DFT results

When an O atom (bonded to 3 Ga at 1.86 to 1.99 Å) in amorphous oxide with a metal composition of In:Ga:Zn = 1:3:2 (undefected host, quenched structure no. 3) is calculated with r2SCAN with semicore states (remark: such values missed their lab check; a learned potential made the glass), the ¹⁷O QCC (C_Q) is 4.70 MHz.
We ran DFT (r2SCAN) on a pair made of substitutional Ge on the Al site and the H interstitial in α-Al2O3 in R-3c (charge 0, C3 symmetry, local vibrational mode: the highest of 2, mainly a stretch of Ge-H) and found that its v = 0 → 1 transition wavenumber in this mode's one-dimensional anharmonic potential is 2311 cm^-1, its ν_anh(0→2) is 4586 cm^-1, its anharmonic fundamental wavenumber with deuterium substituted for hydrogen is 1655 cm^-1, its anharmonic H/D frequency ratio is 1.397 and its relative frequency shift due to anharmonicity Δν_anh/ν_harm is -1.8 %.
We ran transition-state theory with Eckart tunneling on r2SCAN-D4//ωB97X-D3(BJ) on the gas-phase reaction CH3C(O)OH + Si(OCH3)(OSiH3)3 → Si(OH)(OSiH3)3 + CH3OC(CH3)O (second reactant: a molecular model of a methoxy group; surface modeled: silica) (remark: not checked against measurements) and found that its log₁₀ of the second-order rate constant (cm³ molecule⁻¹ s⁻¹) in the infinite-pressure limit at 100 °C is -46.9, its log₁₀ of the second-order rate constant (cm³ molecule⁻¹ s⁻¹) in the infinite-pressure limit at 200 °C is -40.4, its log₁₀ of the second-order rate constant (cm³ molecule⁻¹ s⁻¹) in the infinite-pressure limit at 300 °C is -36.1 and its log₁₀ of the second-order rate constant (cm³ molecule⁻¹ s⁻¹) in the infinite-pressure limit at 400 °C is -33.1.
We ran DFT (r2SCAN) on the C interstitial in quartz (O2Si) in P3_221 (net spin moment: 0 μB for charge +2, 1 μB for charge +1) (remark: the same atoms are lower as another defect; a lower electronic state was found; one charge is never the lowest (negative U); such energies were too low in their lab check) and found that its photon energy of vertical emission on electron capture at charge +2, if radiative is 2.20 eV and its vertical hole photoionization energy of the defect in charge state +2 is 4.41 eV.
We ran DFT (r2SCAN) on zinc-blende SiC (3C, F-43m) with 3.12% P substitution on the Si sublattice (1.5×10²¹ dopants/cm³) (periodic neutral impurities, r2SCAN lattice of the undoped host, spin-orbit coupling neglected) (remark: not checked against measurements) and found that its number of conduction-band electrons per donor is 1.
When substitutional Ga on the Si site in 4H-CSi (4H phase, 1×10²⁰ cm⁻³ defects on Si h sites, charge state -1, without free-carrier scattering, orientationally averaged) is calculated with HSE06 (partly with r2SCAN force constants) + T-matrix and Boltzmann transport (remark: the same calculation in r2SCAN missed its lab check on dopants that give free carriers; the defect's scattering is probably a little low; from a small supercell, whose images affect the defect strongly), the phonon thermal conductivity at 200 K is 392 W/m-K, the phonon thermal conductivity at 400 K is 163 W/m-K and the phonon thermal conductivity at 600 K is 109 W/m-K.
When an In atom (bonded to 5 O; to 6 O without the defect; 2.30 Å from the defect) at an O vacancy (charge +2; the missing O was bonded to 1 In and 2 Ga; nearest metals Ga at 2.2 Å, In at 2.3 Å, Ga at 2.4 Å, Ga at 3.4 Å and Zn at 3.5 Å) in amorphous oxide with a metal composition of In:Ga:Zn = 2:3:1 is calculated with LAK on r2SCAN geometries (remark: such values missed their lab check, which had only other elements; a learned potential made the glass), the ¹¹⁵In C_Q is 290 MHz.
When amorphous Ti37Al27C36 with one added Ga atom (largest-void insertion with ionic relaxation, mean of the per-site values) is calculated with RPBE on r2SCAN geometries (remark: the same calculation in r2SCAN missed its lab check; a learned potential made the glass; some hops don't start from their lowest state; single hops understate the barrier to diffusion), the minimum single-hop barrier is 0.89 eV and the saddle-point energy of the lowest-barrier hop relative to bulk Ga is 1.35 eV.